Calculated properties

compound  system  functional  remark  result
Ta substituting for Al at the Σ3 (112)[1-10] symmetric tilt grain boundary in CsCl-type RhAl  most stable site, one solute atom per 0.87 nm²  r²SCAN  -  distance from the Ta solute to the nearest Rh atom 2.56 angstrom; distance from the Ta solute to the nearest Al atom 3.06 angstrom; Bader charge on the Ta solute atom 1.53 e; V_Vor(Ta solute) 14.3 Å3
Si4O5N2 on Si(001)  added B atom (bonded to 1 O at 1.37 Å and 2 N at 1.46 to 1.51 Å; 4.0 Å into the amorphous Si4O5N2 from the interface) at a Si dangling bond (backed by two N and one O) with B in place of the Si (charge 0; 4.0 Å into the amorphous Si4O5N2 from the interface) in a stack  HSE06 ΔSCF  atoms' shifts narrowly missed their lab check; one small model of the interface  B 1s BE (vs. Si VBM, calibrated to one measured peak) 192.08 eV